Calculations on titanium ruthenium oxide (TiRu3O8) in Immm with LDA yield a computed VBM–CBM gap of 0.00 eV.

Calculations on copper gallium iodide (CuGaI4) in C2/m with PBEsol+D3 yield a computed VBM–CBM gap of 0.00 eV.